{"formula": "BAs₃N", "sg": "P312, no. 149", "xc": "r2SCAN meta-GGA", "formation energy per atom [eV per atom]": -0.49}
{"formula": "(110) La₃Ir₃O₁₁ surface", "sg": "Pn-3, no. 201", "xc": "r2SCAN meta-GGA", "remark": "on the O side of (110), with the saddle 0.18 eV below the gas", "dissociative adsorption barrier of gas-phase H₂ (r2SCAN) [eV]": 0}
{"formula": "SrCaBN₂Cl", "sg": "Pnma, no. 62", "xc": "r2SCAN meta-GGA", "net magnetization [Bohr magnetons per atom]": 0.00}
{"formula": "CdZn₂Cl₅", "sg": "C2/m, no. 12", "xc": "r2SCAN+rVV10", "formation energy per atom [eV per atom]": -1.31}